Ba2La2ZnW2O12 [R-3], neutral W interstitial, 38-atom cell, from the pure elements / PBEsol (remark: doubtful: the cell isn't fully relaxed) / formation enthalpy: 5.36 eV
NbTa₃K₄O₁₂ [#229], neutral Nb-on-Ta antisite defect, 40-atom cell, chemical potentials of the pure elements / r²SCAN+rVV10 / formation enthalpy: 0.78 eV
InCu₂Ca [#51], neutral vacancy on the In sublattice, 32-atom cell, chemical potentials of the pure elements / HSE06 (remark: doubtful: it includes the strain energy of another functional's geometry) / formation enthalpy: 1.48 eV
AlB2P2As [Cmc21], neutral B-on-As antisite, 72-atom cell, from the pure elements / HSE06 (remark: doubtful: it includes the strain energy of another functional's geometry) / formation enthalpy: 2.76 eV
In₄CuAg [#66], neutral vacancy on the In sublattice (site 1 of 2), 36-atom cell, chemical potentials of the pure elements / PET-OMAD-S (machine-learned potential) / formation enthalpy: 0.65 eV
K5AgO2Cl2 [Cmmm], neutral K vacancy (14-fold site), 30-atom cell, from the pure elements / PBEsol / formation enthalpy: 1.96 eV
Al₃Co₂NbTi₂ [#25], neutral Nb-on-Al antisite defect (next to 4 Al, 2 Nb and 6 Ti), 32-atom cell, chemical potentials of the pure elements / PET-OMat-S (machine-learned potential) / formation enthalpy: 0.61 eV
In6GaPAs6 [Imm2], neutral As vacancy (site 6 of 6), 28-atom cell, from the pure elements / PET-MAD-S 1.6 (machine-learned potential) / formation enthalpy: 2.35 eV
UGeTe [#139], neutral Ge-on-Te antisite defect, 30-atom cell, chemical potentials of the pure elements / PET-OMat-S (machine-learned potential) / formation enthalpy: 1.41 eV
Au₅Pd₅Mg₂ [#12], neutral vacancy on the Au sublattice (next to 2 Au, 4 Mg and 6 Pd), 36-atom cell, chemical potentials of the pure elements / r²SCAN+SOC (remark: doubtful: it includes the strain energy of another functional's geometry) / formation enthalpy: 1.51 eV
SrTe₂ [#140], neutral vacancy on the Te sublattice, 48-atom supercell, Te-rich conditions / rev-vdW-DF2 / formation enthalpy: 1.15 eV
Sb₂Te₅, neutral vacancy on the Te sublattice (3-fold site) in a sheet, 35-atom supercell, Sb-rich conditions / HSE06 (remark: doubtful: it includes the strain energy of another functional's geometry) / formation enthalpy: 0.97 eV